{"compound": "elementary step HCHO* → HCO* + H* on the Ru(0001) surface precovered by 1.9 chd nm⁻²", "system": "1.59 nm² cell, chd: 1,3-cyclohexadiene", "method": "r²SCAN+rVV10//rev-vdW-DF2", "remark": "the same calculation in rev-vdW-DF2 missed its lab check on clean surfaces' barriers; the clean surface's cell may differ in width", "transition-state energy relative to that on the clean surface, both referenced to the gas phase [eV]": -0.03}
{"compound": "ordered Hf0.5Zr0.5O2", "space_group": "No. 65", "system": "beryllium atom occupying a zirconium lattice site, chemical potentials referenced to the elemental phases", "method": "rev-vdW-DF2 with HSE06 band edges", "remark": "not checked against measurements", "midgap formation energy [eV]": 5.23, "defect charge state q (E_F at midgap) [e]": -2}
{"compound": "SiC (silicon carbide)", "space_group": "No. 186", "system": "Cu substituting for Si at the C-core basal-plane 90° Shockley partial, 4H polytype, Burgers vector 1/3⟨1-100⟩, line along ⟨11-20⟩, glide plane (0001), core structure: glide set, with the single-period reconstruction, one defect per 12.3 Å of line", "method": "HSE06 on r²SCAN geometries", "remark": "the same calculation in r2SCAN missed its lab check in Si", "segregation energy from the bulk (charge state -1) to the dislocation core (charge state 0), Fermi level at mid-gap, sign chosen so that positive means attraction [eV]": 1.27, "dislocation binding energy of the defect with charge +1, positive if attractive [eV]": 2.36, "dislocation binding energy of the defect with charge 0, positive if attractive [eV]": 1.61, "dislocation binding energy of the defect with charge -1, positive if attractive [eV]": 1.20, "dislocation binding energy of the defect with charge -2, positive if attractive [eV]": 1.00}
{"compound": "the aqueous cleavage of the Hf-O bond of Hf(OH)3-OHf(OH)3 (a cluster model of HfO2) by H3PO4", "system": "1 further explicit water, etchant at 1 mol/L, a path on which the metal first binds the new group", "method": "ωB97M-V/SMD//B3LYP-D4", "remark": "this method missed its lab check; includes the metal's uptake of water; the metal may hold too few waters; forms with a further bridge, which can be much lower, were left out", "Gibbs free energy of association of the separated reactants into the reactant complex at 25 °C [kJ mol⁻¹]": -48.1, "ΔG for forming the first intermediate, with the bond unbroken and a new non-water ligand on the metal, from the separate reactants at 25 °C [kJ mol⁻¹]": -104.5, "G_rel of the 2nd TS (H transfer, 25 °C, reference: reactants at infinite separation) [kJ mol⁻¹]": -84.2, "relative Gibbs energy ΔG of INT2 (bond uncleaved, incoming non-water group bound to the metal, 25 °C, separated reactants as zero) [kJ mol⁻¹]": -101.6, "Gibbs energy ΔG of transition state 3 (hafnium–oxygen bond formation) at 25 °C with respect to the reactants at infinite separation [kJ mol⁻¹]": -84.5, "free energy of intermediate 3 with respect to the isolated reactants at 25 °C (bond not yet cleaved, metal bearing a new group other than water) [kJ mol⁻¹]": -113.1}
{"compound": "BP:O (F-43m, [O] = 1.3×10²¹ cm⁻³, 3.12% of the P sublattice)", "system": "periodic dopant array, charge state q = 0, cell fixed to the undoped r2SCAN lattice, local symmetry 3m, no SOC", "method": "LAK on r²SCAN geometries", "remark": "not checked against measurements", "VBM energy of the doped crystal relative to the pristine VBM, after alignment at the host cores [eV]": -0.117, "fraction of spectral weight preserved at the valence band edge [%]": 84, "O contribution to the valence band maximum [%]": 1.9, "minority-minus-majority spin splitting of the valence band maximum (VBM) [eV]": 0.051, "E_C(doped) − E_C(undoped) with the host cores aligned [eV]": 0.059, "unfolded spectral weight of the conduction band minimum [%]": 85}
{"compound": "reaction Ru(acac)2(CO)2* → Ru(acac)2(CO)* + CO* on Al-terminated RuAl(100) precovered with 14.9 Al per nm²", "system": "1.61 nm² cell, acac: acetylacetonate", "method": "RPBE//rev-vdW-DF2", "remark": "the layer is metastable; the clean surface was searched harder than the layer; it binds differently on the clean surface", "transition-state energy relative to that on the clean surface, both referenced to the gas phase [eV]": 1.09}
{"compound": "ZrO2", "space_group": "Pca21", "system": "polar orthorhombic structure, axes b < c < a, in tension along [100], other stresses relaxed", "method": "r2SCAN", "interatomic distance of the most elongated Zr-O neighbor pair at 5.3% strain in tension [Å]": 2.516, "interatomic distance of the most elongated Zr-O neighbor pair at 5.6% strain in tension [Å]": 2.555, "interatomic distance of the most elongated Zr-O neighbor pair at 6.2% strain in tension [Å]": 3.108, "interatomic distance of the most elongated Zr-O neighbor pair at 7.5% strain in tension [Å]": 3.178}
{"compound": "(110)-oriented MgF2 surface", "system": "reaction Mg(dmae)* + F* → Mg vacancy + MgF(dmae)(g) (dmae = 2-dimethylaminoethoxide) at a top Mg atom (originally bonded to 5 F), in-plane supercell area: 1.58 nm2", "method": "rev-vdW-DF2//r²SCAN+rVV10", "remark": "not checked against measurements", "ΔE_des of the etch product [eV]": 5.73}